First-principles data

r2SCAN+rVV10 with HSE06 band edges predicts that interstitial Pt in wurtzite CdSe (P63mc) (remark: a lower state may be missing; a further charge may be stable) has a lowest stable charge of 0.00 e.

PBEsol (partly with r2SCAN force constants) + T-matrix and Boltzmann transport gives Si replacing Zn in zinc selenide (ZnSe) (charge +2, no free-carrier scattering, 1e20 defects/cm³) (remark: the same calculation in r2SCAN missed its lab check on dopants that give free carriers) a mean phonon-defect scattering rate from the mass change alone (0.5 THz) of 0.0064 ns⁻¹, a mean phonon-defect scattering rate from the mass change alone (1 THz) of 0.13 ns⁻¹, a mean phonon-defect scattering rate from the mass change alone (1.5 THz) of 1.2 ns⁻¹, a mean phonon-defect scattering rate from the mass change alone (2 THz) of 8.8 ns⁻¹ and a mean phonon-defect scattering rate from the mass change alone (3 THz) of 31 ns⁻¹.

LAK on r2SCAN geometries predicts that an O atom (bonded to 4 In at 2.14 to 2.41 Å) in amorphous In2O3 (defect-free, quenched sample 6) (remark: such values missed their lab check; a learned potential made the glass) has a quadrupole coupling C_Q of ¹⁷O of -3.65 MHz.

transition-state theory on r2SCAN+rVV10 with rev-vdW-DF2's prefactor predicts that an adsorbed Fe monomer on clean W2N(001) in the tetragonal β-Mo2N-type phase (remark: this method missed its lab check on barriers; the adatom is only metastable, as it can enter the surface; the adatom is metastable, as it's lower once it enters or rearranges the surface; the slab's magnetism may be an artefact; the surface is metastable, as it has a lower form) has a rate per path of hopping in the easiest direction (25 °C) of 7.6e-06 s⁻¹, a rate per path of hopping in the easiest direction (100 °C) of 0.028 s⁻¹, a rate per path of hopping in the easiest direction (250 °C) of 320 s⁻¹ and a rate per path of hopping in the easiest direction (400 °C) of 57000 s⁻¹.

PBEsol ΔSCF on r2SCAN geometries gives Ag replacing Ti in tetragonal strontium titanate (charge -3, atom: O with 1 Ti at 1.78 Å, 1 Ag at 2.22 Å and 4 Sr at 2.49 to 3.09 Å, 2.2 Å from the defect) (remark: such values missed their lab check) a core-level O 1s binding-energy shift (relative to the same site in the perfect crystal) of -0.19 eV and a core-level O 1s binding-energy shift (relative to the mean over O's sites in the perfect crystal) of -0.20 eV.

B2GP-PLYP-D3(BJ)//ωB97X-D3(BJ) predicts that the gas-phase dissociative ionization e⁻ + Cu(nacnac)(N2) → Cu(N2)⁺ + nacnac + 2 e⁻ (nacnac: N,N'-dimethyl-2,4-pentanediiminato) (remark: not checked against measurements; spin-contaminated) has a thermochemical threshold energy at 0 K of 11.24 eV.

RPBE on rescaled r2SCAN geometries predicts that an unsupported (110) film with a thickness of 1.12 nm, made of tungsten (W) (Im-3m) (5 atomic layers, with 7 N atoms/nm² adsorbed in an ordered layer on the top face) has a density of states at the Fermi level (per atom of the conductor) of 0.632 states/(eV atom).

r2SCAN on r2SCAN+rVV10 geometries gives a surface Ni atom (bonded to 4 Si, and to N of the adsorbate; 0.7 Å above the adsorbate-free surface's top heavy atom) beside intact adsorbed Ta(NtBu)(NEt2)3 on clean NiSi(010) (Pnma setting, b the shortest axis) (coverage 0.44 per nm²) (remark: the thin slab distorts; the surface is metastable, as it has a lower form) a Bader charge of Ni (ground state) of -0.35 e and a Bader charge of Ni (with the core hole, counting its charge) of -0.01 e.

r2SCAN+rVV10 gives the removal of one surface atom as RhCl(g) on bare Rh(100) following chlorine adsorption, 13.9 × 10¹⁴ cm⁻² Cl added (1.15 nm² cell) (remark: not checked against measurements; a rebuilt layer, which a real surface needn't reach; an upper bound; r2SCAN+rVV10's magnetism here may be an artefact) a removal energy (at the easiest site found, with any ligands taken from the surface) of 4.45 eV.

ωB97M-V//r2SCAN+rVV10 predicts that the reaction SiH2(g) + Cl* → SiH2Cl* (insertion in a surface bond) at a surface Sn atom next to Ge on Cl-covered Ge(001)-2×1 (2.56 nm² cell) (remark: not checked against measurements; a lower path may exist) has an activation barrier (from the adsorbed state) of 0.12 eV and a reverse barrier of 1.65 eV.

PBEsol on r2SCAN+rVV10 geometries predicts that a shorted metal-ferroelectric-metal structure of Pca2_1 HfO2(111) with Ru(0001) as top and bottom electrodes (6 cation planes thick, hcp Ru strained to fit the film, abrupt single-domain model, polarization counted from cubic fluorite, with 1 O removed for each outermost cation at its top interface, polarized toward the top interface) (remark: not checked against measurements) has a shift of the top interface's electron barrier from the stoichiometric interface's of -0.62 eV.

HSE06 hybrid DFT gives the Ge-Sr pair (Ge(Zr)–Sr(Zr)) in monoclinic zirconia (charge -1, spin 1/2, about C1 symmetry, nucleus: Zr with 7 O at 2.07 to 2.21 Å, 2.16 Å from the atom with the most spin) (remark: this charge is never the stable one; the sign means little, as η is near 1) a quadrupole coupling eQVzz/h of ⁹¹Zr of -23.8 MHz and a field-gradient asymmetry η of 0.90.

ωB97M-V/SMD//B3LYP-D4 gives aqueous-phase scission of the scandium–oxygen bond in ScF2(H2O)-OSc(OH)2(H2O) (a molecular model for Sc2O3) by the F⁻ ion (3 further explicit waters, etchant at 1 mol/L, a path on which the metal first binds the new group) (remark: this method missed its lab check; includes the metal's uptake of water; the metal may hold too few waters; forms with a further bridge, which can be much lower, were left out) an electronic energy of the first intermediate relative to the separated reactants (with the bond whole and a new group other than water on the metal) of -185.2 kJ/mol, an electronic energy of the second transition state relative to the separated reactants (2 H transfers) of -124.3 kJ/mol, an electronic energy of the second intermediate relative to the separated reactants (with the bond whole and a new group other than water on the metal) of -154.6 kJ/mol and an electronic energy of the third transition state relative to the separated reactants (Sc-O breaks) of -138.8 kJ/mol.

r2SCAN meta-GGA predicts that a Ga atom (bonded to 4 O; 3.20 Å from the defect) at interstitial H (charge +1; as a hydroxyl; nearest metals Ga at 2.4 Å, Zn at 2.4 Å, Zn at 2.5 Å, Ga at 2.6 Å and Zn at 2.7 Å) in amorphous Ga-Zn mixed oxide with a molar Ga-to-Zn ratio of 1:5 (remark: such values missed their lab check; a learned potential made the glass) has a quadrupole coupling C_Q of ⁷¹Ga of -14.3 MHz and a field-gradient asymmetry η of 0.43.

LC-ωPBE-D3(BJ)/SMD//B3LYP-D4 with no outer waters predicts that the aqueous conversion of [Pt(C2H6NO)(OH)3(H2O)] (octahedral, singlet, ligand bound by 1 alcohol O and 1 amine N) to [Pt(C2H7NO)(OH)4] (octahedral, singlet, ligand bound by 1 alcohol OH and 1 amine N, protonated at coordinated alcohol O) (balanced by liquid water; ligand, in any protonation state: ethanolamine) (remark: not checked against measurements) has a standard Gibbs energy change at 25 °C of 8.5 kJ/mol.

r2SCAN+rVV10 predicts that the reaction Et* + H* → C2H6 (ligand's removal by adsorbed hydrogen; following C2H6 → Et* + H*) on clean Pt(111) (1.07 nm² cell) (remark: its electronic state is in doubt) has a zero-point correction to the activation barrier of 0.00 eV and a zero-point correction to the reaction energy (to the separated products) of 0.13 eV.

ωB97X-D3(BJ) predicts that the transition state of the gas-phase protolysis Si(OCH3)4 + HCOOH → Si(OCH3)3(OCHO) + CH3OH (singlet path) has a Si-O distance (breaking bond) of 1.86 Å, a Si-O Mayer bond order (breaking bond) of 0.70, a H-O distance (breaking bond) of 1.46 Å, a H-O Mayer bond order (breaking bond) of 0.28, a Si-O distance (forming bond) of 1.83 Å and a Si-O Mayer bond order (forming bond) of 0.75.

r2SCAN meta-GGA gives the O-O pair (O(i)–O(i)) in monoclinic gallium oxide (charge 0, at a 3-fold site of O, C1 but nearly Cs symmetry, local vibrational mode: the highest of 2, mainly a stretch of O-O) (remark: its lab check passed, but had no case like this) a harmonic wavenumber of 976 cm-1, a harmonic wavenumber (80-site cell, one k-point) of 960 cm-1, a harmonic wavenumber (¹⁸O in place of ¹⁶O at both of the defect's O) of 952 cm-1 and a harmonic wavenumber (¹⁸O in place of ¹⁶O at an O 1.47 Å from the defect's O) of 946 cm-1.

B3LYP-D4/C-PCM predicts that the first transition state in the aqueous cleavage of the Si-O bond of Si(CH3)(OH)2-OSiH3 (a cluster model of a low-k organosilicate) by acid hydrolysis with H3O⁺ (2 further explicit waters, etchant at 1 mol/L, associative path; at this point: Si-O forms and H transfer) has a Si-O distance (bond to the leaving group) of 1.809 Å, a magnitude of the imaginary frequency of 87 cm-1, a Si-O distance (forming bond) of 2.243 Å and an angle between the forming bond and the bond to the leaving group of 172 degrees.

RPBE//r2SCAN+rVV10 predicts that the removal of one surface atom as GaBr3(g) on initially bare GaAs(110), after adsorbing 4.4 HBr per nm² (1.35 nm² cell) (remark: not checked against measurements; an upper bound) has a removal energy (at the easiest site found, with any ligands taken from the surface) of 1.77 eV.

rev-vdW-DF2 predicts that the band of the symmetric Ru-Al stretch of Al bonded to eight Al and Ru (mixed with the motion of the slab's own bonds; one mode per cell) at the reacting site after the step RuCp2 → Ru(C5H5)* + C5H5* on bare Al(111) (1.1 nm² cell) (remark: such values missed their lab check in r2SCAN+rVV10; the product may have lower forms; less sure, as it couples to atoms that were held) has a harmonic wavenumber of 396 cm-1.

r2SCAN meta-GGA predicts that a Ga atom (bonded to 4 O; 2.62 Å from the defect) at interstitial H (charge -1; as H on metal; nearest metals Zn at 1.7 Å, Zn at 1.7 Å, Ga at 2.6 Å, Ga at 3.1 Å and In at 3.3 Å) in amorphous InGaZnO_x (In/Ga/Zn molar ratio 1/4/1) (remark: not checked against measurements; a learned potential made the glass; usually not the lowest form at this charge; without the cell's charged background, about 0.2 eV higher per unit of positive charge; with the core hole its sign may differ) has an initial-state Ga 1s binding-energy shift (relative to its element's mean in the defect-free film) of 0.30 eV and an initial-state Ga 1s binding-energy shift (relative to the same atom without the defect) of 0.14 eV.

r2SCAN meta-GGA gives a vacancy of Ge next to interstitial O in diamond-cubic Ge (Fd-3m) (net spin 0 μB at charge 0 and 1 μB at charge -1) (remark: depends on the cell's size; from an extrapolated curve; such barriers missed their lab check, and real ones can be far lower) a classical capture barrier from the configuration-coordinate curves (electron capture at charge 0) of 0.16 eV and a classical capture barrier from the configuration-coordinate curves (hole capture at charge -1) of 0.04 eV.

r2SCAN meta-GGA predicts that heavily doped InSb (F-43m) with 3.12% substitution of Sb by S ([S] = 4.5×10²⁰ cm⁻³) (periodic array of neutral dopants, at the undoped r2SCAN+rVV10 lattice, no spin-orbit coupling) (remark: the same calculation in HSE06 missed its lab check; the Fermi level is uncertain; the doped cell's gap is inverted; the sampled k-points may miss some valleys) has a Fermi level above the valence band edge of 1.027 eV and a rise of the absorption edge of 0.995 eV.